Computed values

compound; symmetry; system; functional; work function [eV]
(021)-oriented Cu1 Sc3 surface; Pnma; -; r²SCAN; 3.6
(112)-oriented Ge3 Mo5 surface; I4/mcm; -; GGA-PBEsol; 4.2
(10-12)-oriented Al2 Nb1 Ti3 surface; P-3m1; -; r2SCAN+rVV10; 4.4
(001)-oriented La3 Rh1 Sn1 surface; Pnma; -; r²SCAN; 2.5
(101)-oriented Cu5 Ge1 Zn2 surface; I4/mmm; -; r²SCAN; 4.6
Mg6Ir; Cmcm; (221) surface; r²SCAN; 3.6
(201)-oriented N1 Ti4 surface; Cmmm; -; r²SCAN; 4.2
Mn2Rh; Cmcm; (001) surface; r²SCAN; 4.2
TlSn3Te4; Cmmm; (110) surface; r2SCAN+rVV10; 4.2
(11-20)-oriented In1 N2 Ti1 surface; R-3m; -; GGA-PBEsol; 3.5
(021)-oriented Al3 Pt4 Sc2 surface; Cmce; -; r²SCAN; 4.5
1T-SiTe2; P-3m1; (0001) surface; r2SCAN+rVV10; 5.1
(112)-oriented Ca1 In2 Pt1 surface; Cmcm; -; r2SCAN+rVV10; 3.9
CaAu2Zn3; P6/mmm; (20-21) surface; r²SCAN; 3.8
(100)-oriented Ca1 Rh1 Si2 surface; Cmcm; -; r²SCAN; 3.9
(010)-oriented B1 Ho1 surface; Cmcm; -; r2SCAN+rVV10; 3.6
(001)-oriented As1 Ni1 Ta2 surface; P21/m; ISPIN = 1; r2SCAN+rVV10; 3.6
(112)-oriented Ba1 Ge2 Zn2 surface; I4/mmm; -; r²SCAN; 3.7
(041)-oriented Hf2 Sc1 Sn1 surface; Cmcm; -; r²SCAN; 4.0
(130)-oriented Cu1 In1 Mg4 surface; C2/c; -; r²SCAN; 3.7
(100)-oriented Mo3 Ta1 surface; Pm-3n; -; r²SCAN; 4.3
(100)-oriented Nb4 Ni1 Si1 surface; P4/mcc; ISPIN = 1; r²SCAN; 4.1
(001)-oriented Ba4 Bi1 S2 surface; Cmcm; -; r²SCAN; 2.5
(210)-oriented Ag1 Cu2 S4 Sb1 surface; Pmn21; -; r²SCAN; 5.5